Calculated properties

Crystal; Case; Method; Remark; Barrier for the forward reaction [eV]
Ge dangling-bond defect of the Ge_2O≡Ge type near the interface of GeO2 on Ge(001); 0.9 Å into the Ge from interface 1, total charge 0, reaction: Ge• + H2O → Ge-OH + H; RPBE; "one path at one site in one model; the released atom ends up bonded, not free; an end point may not be fully relaxed; more than one step, with one saddle converged; the path dips below its start; not checked against measurements"; 1.52